DFT results

Crystal; Method; Remark; Result
glassy Si24.1Al5.9Zr5.1B4.4O33.2N27.2; r²SCAN+rVV10; a learned potential made the glass; "density 3.146 g/cm³; Young's modulus 138 GPa; mean coordination of the cations 4.16; mean bond length 1.776 Å; formation energy -2.11 eV/atom"
glassy Si25.9Al8.4Zr5.6O29.5N30.7; r²SCAN+rVV10; a learned potential made the glass; "density 3.357 g/cm³; Young's modulus 171 GPa; mean coordination of the cations 4.33; mean bond length 1.821 Å; formation energy -2.07 eV/atom"
amorphous La55Zr31Nb14 oxide; r²SCAN; a learned potential made the glass; static dielectric constant 23.4
glassy GeTeSe (atomic ratio Ge:Te:Se = 39:50:11); r²SCAN with HSE06's shift; "a learned potential made the glass; this method failed a lab check: Tauc gap, between like materials"; calculated Tauc gap 0.461 eV
glassy Al25B16.5Si3.1O28.8N26.6; r²SCAN; a learned potential made the glass; static dielectric constant 8.06
glassy GeSbSe (atomic ratio Ge:Sb:Se = 16:27:57); r²SCAN; a learned potential made the glass; static dielectric constant 19.7
amorphous Si53N31H16 at 2.322 g/cm³; r²SCAN; a learned potential made the glass; static dielectric constant 10.5
glassy GeSiTe2; r²SCAN with HSE06's shift; "a learned potential made the glass; this method failed a lab check: Tauc gap, between like materials"; calculated Tauc gap 0.762 eV